GaScN$_{2}$ (R3m), (11-20) facet, thickness t = 9.9 Å by HSE06 → E$_{vac}$ − E$_{CBM}$ 2.15 eV
VTaC$_{2}$ (R-3m), vanadium-site molybdenum, dopant: Mo, 14.3% by PBEsol → mean density of states in a window of roughly ±0.4 eV centred on E$_{F}$ 0.429 states/eV per atom